First-principles data

1. Al4NPAs2 (P-42m), under biaxial strain of +2% in the (001) plane: MS2 volume 18.7 Å³ per atom
2. AuCu2Zn (P4/mmm): r2SCAN+SOC energy of formation -0.14 eV per atom
3. Sn2PtSSe5 (P3m1): r2SCAN+rVV10+SOC energy of formation -0.43 eV per atom
4. HfTi2N2 (C2/m): r2SCAN-L density of states within about 0.4 eV of the Fermi level 0.406 states/eV per atom
5. NaAgLiSb (P63mc): vdW-DF-cx shear modulus (Hill average) 19.94 GPa, Young's modulus (Hill average) 50.50 GPa, highest zone-centre vibration of the computed cell 349.5 cm⁻¹, Poisson's ratio (Hill average) 0.266, longitudinal speed of sound in a polycrystal 3.580 km/s, transverse speed of sound in a polycrystal 2.021 km/s
6. CaIn2SnO6 (R3), pressurized to 12 GPa: hybrid DFT (HSE06) theoretical band gap 3.84 eV
7. Fr2SnCl4 (I4/mmm): DFT (r2SCAN) mean electronic relative permittivity 3.590, long-wavelength refractive index (mean over directions) 1.895
8. Ni3Au2Bi (P-6m2): optB88-vdW volume 17.4 Å³ per atom
9. PtMnTe4 (P2/m): hybrid DFT (HSE06) (remark: not the ground state) density of states within about 0.2 eV of the Fermi level 0.308 states/eV per atom, spin polarisation near the Fermi level 56.12 %, largest spin moment on one atom 4.160 μB
10. NbTiGe2 (P2/m): optB88-vdW energy of formation -0.33 eV per atom
11. InAlO3 (R3m), +0.5% uniaxial strain along [11-20]: DFT (r2SCAN) volume 10.9 Å³ per atom
12. Cu2SiS2Te (Imm2): DD-RSH-CAM theoretical band gap 1.89 eV
13. BaSrCu4O4 (I-4m2): DFT (PBEsol) energy of formation -1.41 eV per atom
14. Ga5AlN4As2 (P3m1): MACE-MPA-0 (machine-learned potential) volume 15.2 Å³ per atom
15. CdSm2Y (P4mm): PET-OMat-S (machine-learned potential) lowest optical phonon at the zone centre (negative if imaginary) 74.42 cm⁻¹
16. La2Ni3Ge (P-6m2): DFT (PBEsol) density of states within about 0.2 eV of the Fermi level 0.669 states/eV per atom, shear modulus (Hill average) 28.06 GPa, Young's modulus (Hill average) 76.76 GPa, elastic constant C11 148.7 GPa, elastic constant C12 102.8 GPa, elastic constant C13 67.99 GPa
17. chalcopyrite AgInTe2, (100) plane strained biaxially by -2.4%, remaining dimensions unchanged: MACE-MPA-0 (machine-learned potential) lowest optical phonon at the zone centre (negative if imaginary) 23.14 cm⁻¹
18. RhSn2 (Fm-3m), under biaxial strain of +1% in the (001) plane: N12 density of states within about 0.2 eV of the Fermi level 0.392 states/eV per atom, mean Fermi velocity 8.258 10⁵ m/s, energy relative to the unstrained cell 1.825 meV/atom, mean in-plane stress, positive in tension 1.528 GPa
19. SrZrCu2Zn2 (P-3m1): DFT (PBEsol) energy of formation -0.20 eV per atom
20. w-BN (P63mc): DFT (r2SCAN) lowest optical phonon at the zone centre (negative if imaginary) 487.3 cm⁻¹
21. KScSe2 (P-3m1): DFT (PBEsol) volume 25.5 Å³ per atom
22. FeIrRhGe (F-43m): hybrid DFT (HSE06) (remark: doubtful: the cells may be in different spin or electronic states, so their differences needn't come from the stated change) net moment 0.91 μB per atom
23. Sc2In3GaN6 (C2/m): DFT (r2SCAN) mean electron mass 0.20 electron masses
24. Ba2AlNbO6 (Fm-3m): Hartree-Fock bulk modulus 184 GPa